Simulation summary

We ran DFT (PBEsol) on CdZn2HgSe3Te (space group Cm, no. 8) and found that its shear modulus (Hill average) is 18.63 GPa, its Young's modulus (Hill average) is 49.98 GPa, its highest zone-centre vibration of the computed cell is 202.8 cm⁻¹, its energy of mixing from CdZn3Se3Te and CdHg3Se3Te in the Cm structure is 1.439 meV/atom, its Poisson's ratio (Hill average) is 0.342 and its longitudinal speed of sound in a polycrystal is 3.510 km/s. We ran BEEF-vdW on TaNbAsP (space group Cm, no. 8) and found that its volume is 17 Å³/atom. We ran r2SCAN meta-GGA on KNa2Au3SbP (space group R3m) (+1.6% biaxial strain in the (0001) plane) (remark: without LO-TO splitting) and found that its top optical phonon is 331 cm-1. When NaYSeTe (space group R3m) is calculated with DFT (PBEsol), the elastic constant C33 is 51.76 GPa, the elastic constant C44 is 20.96 GPa, the Poisson's ratio (Hill average) is 0.245, the longitudinal speed of sound in a polycrystal is 3.759 km/s, the transverse speed of sound in a polycrystal is 2.183 km/s and the elastic Debye temperature is 238.6 K.